Simulation summary

- Hf3MoC4 (R-3m): r2SCAN atomic volume 12 Å^3/atom
- Ba2NF (R-3m): r2SCAN G 25 GPa, E-modulus 65 GPa
- Ca2Ni12P7 (P-6): r2SCAN atomic volume 12 Å^3/atom
- Pb2V3O9 (010) surface (Cc): r2SCAN+U energy change upon H2O adsorption on a metal or metalloid ion -0.93 eV, energy change upon NH3 adsorption on a metal or metalloid ion -0.88 eV, adsorption energy difference (H2O minus NH3) at a metal or metalloid cation site -0.04 eV
- Li12Mo5O17 (P-1): r2SCAN bulk elastic modulus 107 GPa
- ScHfN2 (R-3m): PBEsol ρ 9.28 g/cm³, formation energy ΔE_cp relative to the most competing phases -3 meV/atom, DOS at the Fermi level 0.22 per eV per atom
- AgHg2BS4 (Pmn21), Ni atom occupying a B lattice site (Ni_B): r2SCAN, against HSE06's band edges donor ionization energy ΔE_D from the conduction band edge 1.19 eV, energy of the defect's acceptor level (E_VBM = 0) 0.93 eV, depth ΔE of the deepest defect level from the closer of E_c and E_v 0.71 eV
- Nd5GaSe4 (I4/m), (130) surface: RPBE RPBE-calculated nitrogen adsorption energy ΔE_N* -0.17 eV
- potassium thiotellurite (Pnma): r2SCAN+rVV10 G 12 GPa, E-modulus 31 GPa
- Ca5Zn6 (Cmmm): r2SCAN ρ 3.59 g/cm³, formation energy ΔE_cp relative to the most competing phases 13 meV/atom, cohesive energy per atom 2.01 eV per atom, DOS at the Fermi level 0.78 per eV per atom
- AgZnInTe3 (C2221), (150) surface: r2SCAN+rVV10 surface energy σ 0.5 J/m^2
- Pb2MgO5 (Cmcm): HSE06 calculated minimum vertical gap between the valence and conduction bands 1.88 eV, calculated band gap including spin-orbit coupling 1.56 eV, ρ 7.50 g/cm³, formation energy ΔE_cp relative to the most competing phases 36 meV/atom
- YRhGa3Ge (I4mm): r2SCAN ΔH_f -0.7 eV per atom
- Mg2Ge2AsP3 (C2): HSE06 with spin-orbit coupling where it matters, at 300 K density of states effective mass of holes calculated with the HSE06 hybrid functional 0.41 m0
- PmCl3 (P63/mmc): HSE06 (remark: 4f levels left out) calculated band gap E_g 4.4 eV
- CdZn2Se3 (Cc), K on Zn's site: the study of a defect (r2SCAN+rVV10, against HSE06's band edges, with one trapped carrier's self-interaction removed) defect formation enthalpy at mid-gap E_F under the growth conditions most favourable to the defect 1.86 eV
- Ca4Zr4TiGe7O28 (P1): r2SCAN atomic volume 14 Å^3/atom
- Y3InN (Pm-3m): r2SCAN+rVV10 magnetic moment 0.0 Bohr magnetons per atom
- W7Mo24Ge (Fm-3m): r2SCAN ΔH_f 0.0 eV per atom
- Ba3InN (P4/mbm): HSE06 calculated band gap E_g 0.0 eV
- CuAu-I ordered InGaAs2 (P-4m2): derived from HSE06, and from the study of doping limits (r2SCAN+rVV10, against HSE06's band edges) doping-limit window width 2.15 eV
- potassium digermanate (Cc): HSE06 calculated band gap E_g 4.9 eV
- Sc3ZrO (Cm), (201) surface: r2SCAN+rVV10 surface energy σ 1.6 J/m^2
- Ag2CdIn (Pmm2): r2SCAN magnetic moment 0.0 Bohr magnetons per atom